Computed values

PdPtGeSi in Pmn21 | WC (remark: doubtful: it includes the strain energy of another functional's geometry) | E_mix (ref. Pd2GeSi and Pt2GeSi, both Pmn21) -19.38 meV/atom